Ti4MoAl3 (space group Cm, No. 8), point defect Nb_Ti (next to 6 Al and 8 Ti), 6.25% Nb-doped, at a (100) biaxial strain of -3% (ordered structure's axes); RPBE; N(E) within ~0.4 eV of E_F: 0.906 states/eV per atom
WMoC (space group P21212, No. 18), point defect P_C (next to 2 Mo and 4 W), doped with 25% phosphorus; PBEsol (remark: doubtful: the average over energy may be far from the value at the Fermi level itself, and can even change the other way); N(E) within ~0.4 eV of E_F: 0.561 states/eV per atom
ZnBi (space group Pbca, No. 61), point defect Pb_Bi, doped with 12.5% lead; PBE; N(E) within ~0.4 eV of E_F: 0.273 states/eV per atom
ordered Sn0.25Ge0.125Si0.625 (space group R3m, No. 160), point defect Ga_Si (next to 4 Sn), doped with 5% gallium; PBEsol; N(E) within ~0.4 eV of E_F: 0.106 states/eV per atom
Hf2Zr2CN3 (space group P-3m1); PBEsol; N(E) within ~0.4 eV of E_F: 0.262 states/eV per atom
NbWMo (space group P3m1, No. 156), point defect Ag_Mo, doped with 11.1% silver; PBE; N(E) within ~0.4 eV of E_F: 0.643 states/eV per atom
RhO2 (space group P42/mnm, No. 136); r2SCAN; N(E) within ~0.4 eV of E_F: 0.564 states/eV per atom
NbWS2Se2 (space group Pm); r2SCAN+D3(BJ); N(E) within ~0.4 eV of E_F: 0.433 states/eV per atom
AlCu (space group P4/mmm, No. 123), point defect Ag_Cu, +1.5% (001) epitaxial strain, dopant fraction 1/16; PBEsol; N(E) within ~0.4 eV of E_F: 0.311 states/eV per atom
L12 Fe3Pd (space group Pm-3m), neutral Pd vacancy, 32-atom cell; PBE; N(E) within ~0.4 eV of E_F: 1.144 states/eV per atom; DOS spin polarization near E_F: -64.92 %; net spin magnetic moment per cell: 67.43 μB; maximum site-projected spin moment: 2.750 μB
2H-NbSe2 (space group P63/mmc), neutral Se interstitial, 24-atom cell; PBE+D3(BJ); N(E) within ~0.4 eV of E_F: 0.471 states/eV per atom
β-Nb2N (space group P-31m, No. 162), neutral point defect O_i, 27-atom host supercell; PBE; N(E) within ~0.4 eV of E_F: 0.462 states/eV per atom
ordered Sn0.25Si0.75 (space group P21/m, No. 11); r2SCAN; N(E) within ~0.4 eV of E_F: 0.146 states/eV per atom
NiAl3 (space group Cmmm, No. 65), neutral point defect V_Al (next to 10 Al and 2 Ni), 32-atom host supercell; PBE; N(E) within ~0.4 eV of E_F: 0.448 states/eV per atom
Si3C (space group P-4m2, No. 115), point defect P_Si (next to 4 Si), biaxial ε_∥ = +1.2% on (001), 8.33% P; LDA; N(E) within ~0.4 eV of E_F: 0.137 states/eV per atom
orthorhombic NiGe, (010) surface, 7.0 Å thick; PBE; N(E) within ~0.4 eV of E_F: 0.555 states/eV per atom